rhombohedral CNZr₂ (space group #166), +1.5% biaxial strain in the (0001) plane by DFT (r2SCAN) -> DOS within ~0.2 eV of E_F 0.240 states/eV per atom, average band velocity magnitude at E_F 8.511 10⁵ m/s
Se₂SnTe₂Ti, sheet, on the lattice of HfSnSe2Te2 by DFT (PBEsol) -> DOS within ~0.2 eV of E_F 0.334 states/eV per atom